Simulation summary

Within HSE12, CaCuLa (No. 63) (remark: without LO-TO splitting) is found to have a highest optical phonon frequency at Γ of 159 cm-1.
Within MACE-MPA-0 (machine-learned potential), Ga2InPd3Rh3Zn3 (No. 35) is found to have an atomic volume of 15 Å³ per atom.
Si3Ge7 (R3m) (-2% biaxial strain in the (0001) plane) was studied in GGA-PBEsol (remark: doubtful: the gap is so narrow that the bands may be crossed or inverted), where its theoretical smallest valence-to-conduction band gap at the same k-point equals 0.569 eV.
Within PET-MAD-S 1.6+D3(BJ) (machine-learned potential), AgSSb (No. 12) (remark: without LO-TO splitting) is found to have a highest optical phonon frequency at Γ of 278 cm-1.
Within LDA (VWN), NiTi2W (No. 225) (+1.5% uniaxial strain along [001], other dimensions held) is found to have a near-Fermi-level density of states (DOS, window half-width ≈ 0.2 eV) of 0.532 states/eV per atom and an average electron speed at the Fermi level of 2.997 10⁵ m/s.
Within vdW-DF2, Ag2Au2Nb (No. 8) is found to have a near-Fermi-level density of states (DOS, window half-width ≈ 0.4 eV) of 0.892 states/eV per atom and a formation energy referenced to the I4/m phases of NbAu4 and NbAg4 of -51.45 meV/atom.
Be2GeP4Sn (No. 82) was studied in WC (remark: doubtful: it includes the strain energy of another functional's geometry), where its ΔH_f equals -0.3 eV atom⁻¹.
Within r²SCAN, Rh7W (No. 225) is found to have an EPC constant λ of 0.330 and a mean free path of electrons at 300 K of 7.703 nm.
Within LDA, AuI2Rb3 (No. 139) is found to have a bulk elastic modulus of 15 GPa.
Within GGA-PBEsol, beta-CCuNS (No. 186) is found to have a ΔH_f of 0.2 eV atom⁻¹.
Within RPA@r2SCAN, C4HfSi2Ta (No. 156) is found to have a ΔH_f of -0.1 eV atom⁻¹.
CGe3 (No. 12) was studied in GFN1-xTB (tight binding), where its arithmetic mean of the Voigt and Reuss shear moduli equals 49.47 GPa, its Young's modulus (Voigt–Reuss–Hill average) equals 126.7 GPa, its Poisson's ratio (Hill) equals 0.280, its theoretical Vickers hardness (H_v, empirical model) equals 7.469 GPa, its longitudinal wave velocity of the polycrystalline aggregate equals 5.547 km/s and its transverse elastic wave velocity in the polycrystal equals 3.064 km/s.
Within r²SCAN, IO5Sr2 (No. 5) is found to have a theoretical bandgap of 0.0 eV.
Within vdW-DF3-opt1, BiCdP (No. 24) (remark: doubtful: it includes the strain energy of another functional's geometry) is found to have a ΔH_f of 0.1 eV atom⁻¹.
Within GW (G0W0 from r2SCAN), Bi2Ge2O7 (No. 12) (at 12 GPa) is found to have a theoretical smallest valence-to-conduction band gap at the same k-point of 3.585 eV.
Co4HfV3 (No. 229) was studied in GGA-PBEsol, where its atomic volume equals 13 Å³ per atom.